Simulation summary

MgO (Fm-3m), Na on Mg's site, charge 0, spin 1/2, about Cs symmetry, nucleus: Mg with 6 O at 2.02 to 2.13 Å, 2.13 Å from the atom with the most spin | r2SCAN on HSE06 geometries (remark: HSE06, which gave the structure, may spread the hole too far; its structure isn't quite that of the measured centre) | quadrupole coupling eQVzz/h of ²⁵Mg -0.12 MHz | net spin on the atom (in its Voronoi cell) 0.002 electrons